Simulation summary

r²SCAN+SOC predicts that Mo5B2Si (space group I4/mcm) has a density of states within about 0.4 eV of the Fermi level of 0.583 states/eV per atom.

rev-vdW-DF2 predicts that orthorhombic Ti2HfVSi8 (space group C222, no. 21) has a density of states within about 0.4 eV of the Fermi level of 0.310 states/eV per atom.